* Hf2TiSnS8, nanosheet: GLLB-SC m_h* (harmonic average over directions) 0.399 m_0
* tetragonal Cs2AgInCl2F4 [I4/mmm]: r²SCAN+D3(BJ) (remark: doubtful: it includes the strain energy of another functional's geometry) mixing energy relative to Cs2AgInCl6 and Cs2AgInF6 in the Fm-3m structure 55.43 meV per atom
* ZrSe3 (zirconium triselenide), P-for-Se substitution (4-fold site) in a sheet, 1 in every 24 substituted: DFT-PBEsol workfunction 5.3 eV
* orthorhombic SbSeI (antimony selenoiodide) [Pnma], neutral Se vacancy, supercell size: 24 atoms, reference: pure elements: PBE+D3(BJ) ΔE_f 1.5 eV